Computed values

Calculations on a 3-atom W nanocluster on the (101) face of α-cristobalite SiO2 carrying 2.4 Me3SiO groups/nm² and 2.4 OH groups/nm² (adsorption only, no surface reaction) with rev-vdW-DF2 (remark: the same calculation in r2SCAN+rVV10 missed its lab check; may include a change of the surface itself; an atom lies within the surface; rests on an intact structure that is metastable against reacting with the surface; the flat form isn't level) yield a flat-lying to heaped or upright conversion energy of -0.05 eV.